{"compound": "InN", "space_group": "P6_3/mmc", "method": "GFN1-xTB (tight binding)", "arithmetic mean of the Voigt and Reuss shear moduli [GPa]": 26.21, "Hill-averaged Young's modulus [GPa]": 72.53, "energy relative to wurtzite [meV/atom]": 362.6, "Hill-averaged Poisson ratio": 0.384}